First-principles data

We ran a learned potential, on a structure that the potential relaxed and DFT didn't on Y4Ta16Bi4Sb5O4 (space group Cmmm) and found that its mean atomic volume of the structure optimised with a machine-learned potential and not with DFT is 19.50 Å^3/atom, its ΔEf with both energy and relaxation from an ML potential instead of DFT is -0.870 eV per atom and its energy relative to competing phases from a machine-learning potential, on a geometry optimized with the potential but not with DFT is 163 meV/atom.
We ran a learned potential, on a structure that the potential relaxed and DFT didn't on Ag3VTe4 (space group P-43m) and found that its mean atomic volume of the structure optimised with a machine-learned potential and not with DFT is 30.71 Å^3/atom, its ΔEf with both energy and relaxation from an ML potential instead of DFT is -0.128 eV per atom and its energy relative to competing phases from a machine-learning potential, on a geometry optimized with the potential but not with DFT is 77 meV/atom.
When HoBeB4 (space group Cmmm) is calculated with a learned potential, on a structure that the potential relaxed and DFT didn't, the mean atomic volume of the structure optimised with a machine-learned potential and not with DFT is 9.26 Å^3/atom, the ΔEf with both energy and relaxation from an ML potential instead of DFT is -0.482 eV per atom and the energy relative to competing phases from a machine-learning potential, on a geometry optimized with the potential but not with DFT is 31 meV/atom.
We ran a learned potential, on a structure that the potential relaxed and DFT didn't on InSn6S8 (space group Fm-3m) and found that its mean atomic volume of the structure optimised with a machine-learned potential and not with DFT is 23.95 Å^3/atom, its ΔEf with both energy and relaxation from an ML potential instead of DFT is -0.493 eV per atom and its energy relative to competing phases from a machine-learning potential, on a geometry optimized with the potential but not with DFT is 83 meV/atom.
When KBeSb (space group P63/mmc) is calculated with a learned potential, on a structure that the potential relaxed and DFT didn't, the mean atomic volume of the structure optimised with a machine-learned potential and not with DFT is 26.94 Å^3/atom, the ΔEf with both energy and relaxation from an ML potential instead of DFT is -0.342 eV per atom and the energy relative to competing phases from a machine-learning potential, on a geometry optimized with the potential but not with DFT is -9 meV/atom.
We ran a learned potential, on a structure that the potential relaxed and DFT didn't on Ba3NiO5 (space group I4/mcm) and found that its mean atomic volume of the structure optimised with a machine-learned potential and not with DFT is 16.72 Å^3/atom, its ΔEf with both energy and relaxation from an ML potential instead of DFT is -2.263 eV per atom and its energy relative to competing phases from a machine-learning potential, on a geometry optimized with the potential but not with DFT is 104 meV/atom.
When Cu12Bi2Te3 (space group P3) is calculated with a learned potential, on a structure that the potential relaxed and DFT didn't, the mean atomic volume of the structure optimised with a machine-learned potential and not with DFT is 18.19 Å^3/atom, the ΔEf with both energy and relaxation from an ML potential instead of DFT is 0.017 eV per atom and the energy relative to competing phases from a machine-learning potential, on a geometry optimized with the potential but not with DFT is 78 meV/atom.
We ran a learned potential, on a structure that the potential relaxed and DFT didn't on Y2MoC2 (space group P-3m1) and found that its mean atomic volume of the structure optimised with a machine-learned potential and not with DFT is 16.08 Å^3/atom, its ΔEf with both energy and relaxation from an ML potential instead of DFT is -0.267 eV per atom and its energy relative to competing phases from a machine-learning potential, on a geometry optimized with the potential but not with DFT is 162 meV/atom.
We ran a learned potential, on a structure that the potential relaxed and DFT didn't on bismuth pyrotitanate (space group P41212) and found that its mean atomic volume of the structure optimised with a machine-learned potential and not with DFT is 12.71 Å^3/atom, its ΔEf with both energy and relaxation from an ML potential instead of DFT is -2.324 eV per atom and its energy relative to competing phases from a machine-learning potential, on a geometry optimized with the potential but not with DFT is 35 meV/atom.
We ran a learned potential, on a structure that the potential relaxed and DFT didn't on SnCl3 (space group R-3) and found that its mean atomic volume of the structure optimised with a machine-learned potential and not with DFT is 26.19 Å^3/atom, its ΔEf with both energy and relaxation from an ML potential instead of DFT is -1.109 eV per atom and its energy relative to competing phases from a machine-learning potential, on a geometry optimized with the potential but not with DFT is 41 meV/atom.
When Ti2V2C3 (space group Cmmm) is calculated with a learned potential, on a structure that the potential relaxed and DFT didn't, the mean atomic volume of the structure optimised with a machine-learned potential and not with DFT is 10.64 Å^3/atom, the ΔEf with both energy and relaxation from an ML potential instead of DFT is -0.710 eV per atom and the energy relative to competing phases from a machine-learning potential, on a geometry optimized with the potential but not with DFT is 22 meV/atom.
We ran a learned potential, on a structure that the potential relaxed and DFT didn't on PtZrO4 (space group Cmmm) and found that its mean atomic volume of the structure optimised with a machine-learned potential and not with DFT is 11.72 Å^3/atom, its ΔEf with both energy and relaxation from an ML potential instead of DFT is -2.140 eV per atom and its energy relative to competing phases from a machine-learning potential, on a geometry optimized with the potential but not with DFT is 59 meV/atom.